First-principles data

formula	symmetry	theory	mixing energy relative to Pd and Pt in the Fm-3m structure [meV/atom]
L12 Pd3Pt	Pm-3m	LAK	-28.21